Simulation summary

Task: estimate the HSE06@PBE result for the cubic SrF2(311) surface in Fm-3m, No. 225 (10.6 Å thick layer).
Answer: ionisation energy 8.72 eV
Measurements on SrF2 (Fm-3m) find an ionisation energy of 10.96 eV (printed as work function, counted from valence band top).

Q: What does optB88-vdW give for the monoclinic CuInSSe(010) surface in Cc, No. 9 (4.1 Å thick layer)?
A: The ionisation energy is 5.51 eV.

Task: estimate the GGA-PBEsol result for the orthorhombic NbW(100) surface in Cmmm, No. 65 (9.6 Å thick layer).
Answer: γ_surf 3.68 J/m^2

Task: estimate the GGA-PBE result for tetragonal Hf2TiSiO8 in I-4m2, No. 119.
Answer: volume 11.6 Å³/atom